bare Cu(111) versus amorphous SiO2 with 4.1 OH per nm², initial uptake of Hf(NO3)4 after the inhibitor (dimethylamino)trimethylsilane (100 Pa; a layer with a one-molecule gap in each cell wherever it stays), precursor at 10 Pa
functional: transition-state theory on rev-vdW-DF2//r2SCAN+rVV10 (no better than guessing on published processes)
remark: this method missed its lab check on sticking probabilities; first steps on ideal surfaces, not a film's selectivity; one patch of a glass that a learned potential made; the slab has a lower form; this approach missed its lab check on selectivity; uptake on Cu(111) may be too high; uptake on SiO2 may be too high
log10 of the uptake rate on Cu(111) over that on SiO2 (150 °C): 4.7
log10 of the uptake rate on Cu(111) over that on SiO2 (250 °C): 4.1